DFT results

[PET-OMat-S (machine-learned potential)] Mn2Fe2Co (space group Fmmm), (010) surface, 5.9 Å film: surface energy = 2.37 J/m²
[DFT-r2SCAN] rhombohedral RbAlC2O6 (space group R-3), Cd substitutional on Al, 1 in 4 (remark: doubtful): substitution energy = 6.88 eV
[r2SCAN+SOC] monoclinic Cu4GaTe5 (space group Cm), neutral Te vacancy (site 3 of 5), 30-atom cell, from the pure elements (remark: doubtful: it includes the strain energy of another functional's geometry): defect formation energy = 1.45 eV
[HISS] Li3Hg2In3Se3S5 (space group P1): calculated band gap = 2.55 eV
[DFT-r2SCAN] cubic TiCoNiZn(110) surface (space group F-43m), 6.1 Å film: work function = 4.56 eV
[DFT-HSE06] orthorhombic Zr2Co2Al (space group Immm) (remark: doubtful: it includes the strain energy of another functional's geometry): energy of formation = -0.24 eV per atom
[r2SCAN+D3(BJ)] monoclinic MoW3Te8 (space group Pm): density of states within about 0.4 eV of the Fermi level = 0.238 states/eV per atom, energy of mixing from MoTe2 and WTe2 in the P21/m structure = -0.083 meV/atom
[DFT (LDA)] trigonal Y3NiIn3Si2 (space group P31m), neutral Y vacancy, 27-atom cell: density of states within about 0.4 eV of the Fermi level = 0.448 states/eV per atom